Simulation summary

Task: estimate the rSCAN result for Hf2SnS6 (C2/m) (remark: doubtful: it includes the strain energy of another functional's geometry).
Answer: formation energy -1.36 eV atom⁻¹

Q: What does DFT (PBE) give for InGa4As5 (Imm2)?
A: The lowest optical phonon frequency at Γ (imaginary shown as negative) is 49.90 cm-1.